Computed values

Trimethoxy(propyl)silane adsorbed on bare Cu(111) (1.48 nm² cell) was studied in transition-state theory on rev-vdW-DF2//r²SCAN+rVV10 (remark: this method missed its lab check on desorption), where its Arrhenius activation energy for molecular desorption (250 °C) equals 0.81 eV, its log10 of the first-order rate constant for molecular desorption in s⁻¹ at 150 °C equals 9.0, its log10 of the first-order rate constant for molecular desorption in s⁻¹ at 250 °C equals 10.9, its log10 of the first-order rate constant for molecular desorption in s⁻¹ at 350 °C equals 12.1 and its log10 of the first-order rate constant for molecular desorption in s⁻¹ at 450 °C equals 13.0.
MoO2Cl2 adsorbed on a full inhibitor layer of HCOOH (bound by HCOOH + OH* → CHO2* + H2O; 4.5 per nm²) on amorphous Al2O3 with 7.2 OH per nm² (1.11 nm² cell) was studied in transition-state theory on ωB97M-V//r²SCAN+rVV10 (remark: not checked against measurements; one patch of a glass that a learned potential made; the slab has a lower form; with estimated vibrations), where its Arrhenius activation energy for molecular desorption (400 °C) equals 1.06 eV, its log10 of the first-order rate constant for molecular desorption in s⁻¹ at 250 °C equals 7.6, its log10 of the first-order rate constant for molecular desorption in s⁻¹ at 400 °C equals 9.9 and its log10 of the first-order rate constant for molecular desorption in s⁻¹ at 550 °C equals 11.3.
Within transition-state theory on optB88-vdW//r²SCAN+rVV10, (dimethylamino)dimethyl(3,3,3-trifluoropropyl)silane adsorbed on a-SiO$_{2}$ (4.1 OH/nm²) (lateral cell area: 1.45 nm²) (remark: not checked against measurements; one patch of a glass that a learned potential made; the slab has a lower form) is found to have an Arrhenius activation energy for molecular desorption (250 °C) of 1.31 eV, a log10 of the first-order rate constant for molecular desorption in s⁻¹ at 150 °C of 3.8, a log10 of the first-order rate constant for molecular desorption in s⁻¹ at 250 °C of 6.9, a log10 of the first-order rate constant for molecular desorption in s⁻¹ at 350 °C of 8.9 and a log10 of the first-order rate constant for molecular desorption in s⁻¹ at 450 °C of 10.3.
Within transition-state theory on rev-vdW-DF2//r²SCAN+rVV10, HfI4 adsorbed on a full inhibitor layer of pyridine (bound by pyridine → pyridine*; 2.5 per nm²), less one molecule per cell, on bare Ru(0001) (1.57 nm² cell) (remark: not checked against measurements; the inhibitors move aside, over an unknown barrier; with estimated vibrations) is found to have an Arrhenius activation energy for molecular desorption (250 °C) of 3.45 eV, a log10 of the first-order rate constant for molecular desorption in s⁻¹ at 150 °C of -22.5, a log10 of the first-order rate constant for molecular desorption in s⁻¹ at 250 °C of -14.7 and a log10 of the first-order rate constant for molecular desorption in s⁻¹ at 350 °C of -9.4.
MoO2Cl2 adsorbed on a full inhibitor layer of acetic acid (bound by AcOH + OH* → C2H3O2* + H2O; 3.9 per nm²), less one molecule per cell, on a-Ta$_{2}$O$_{5}$ (4.7 OH/nm²) (lateral cell area: 1.27 nm²) was studied in transition-state theory on rev-vdW-DF2//r²SCAN+rVV10 (remark: not checked against measurements; one patch of a glass that a learned potential made; the slab has a lower form; with estimated vibrations), where its Arrhenius activation energy for molecular desorption (400 °C) equals 1.44 eV, its log10 of the first-order rate constant for molecular desorption in s⁻¹ at 250 °C equals 4.9, its log10 of the first-order rate constant for molecular desorption in s⁻¹ at 400 °C equals 8.0 and its log10 of the first-order rate constant for molecular desorption in s⁻¹ at 550 °C equals 10.0.
Tetrakis(dimethylamido)hafnium adsorbed on a full inhibitor layer of butylamine (bound by BuNH2 → C4H11N*; 1.7 per nm²) on amorphous Si$_{3}$N$_{4}$ with 4.3×10¹⁴ cm⁻² NH$_{2}$ and 4.3×10¹⁴ cm⁻² NH (lateral cell area: 1.16 nm²) was studied in transition-state theory on ωB97M-V//r²SCAN+rVV10 (remark: not checked against measurements; one patch of a glass that a learned potential made; the reference layer relaxed to a lower form; the slab has a lower form; with estimated vibrations), where its Arrhenius activation energy for molecular desorption (250 °C) equals 1.40 eV, its log10 of the first-order rate constant for molecular desorption in s⁻¹ at 150 °C equals 7.3, its log10 of the first-order rate constant for molecular desorption in s⁻¹ at 250 °C equals 10.5 and its log10 of the first-order rate constant for molecular desorption in s⁻¹ at 350 °C equals 12.7.
Tetrakis(dimethylamido)molybdenum adsorbed on a full inhibitor layer of aniline (bound by aniline → C6H6N* + ½ H2; 2.0 per nm²) on bare W(110) slab (lateral cell area: 1.48 nm²) was studied in transition-state theory on optB88-vdW//r²SCAN+rVV10 (remark: not checked against measurements; with estimated vibrations), where its Arrhenius activation energy for molecular desorption (250 °C) equals 0.96 eV, its log10 of the first-order rate constant for molecular desorption in s⁻¹ at 150 °C equals 7.2, its log10 of the first-order rate constant for molecular desorption in s⁻¹ at 250 °C equals 9.4 and its log10 of the first-order rate constant for molecular desorption in s⁻¹ at 350 °C equals 10.9.
Within transition-state theory on r²SCAN+rVV10, MoF6 adsorbed on a full inhibitor layer of aniline (bound by aniline → C6H6N* + ½ H2; 4.5 per nm²) on bare TiN(100) (1.78 nm² cell) (remark: not checked against measurements; it binds more strongly between the inhibitors; the adsorbed precursor is ionized, so this holds only at about one per cell; with estimated vibrations) is found to have an Arrhenius activation energy for molecular desorption (400 °C) of 0.98 eV, a log10 of the prefactor of molecular desorption in s⁻¹ at 400 °C of 15.3, a log10 of the first-order rate constant for molecular desorption in s⁻¹ at 250 °C of 5.9, a log10 of the first-order rate constant for molecular desorption in s⁻¹ at 400 °C of 8.0 and a log10 of the first-order rate constant for molecular desorption in s⁻¹ at 550 °C of 9.3.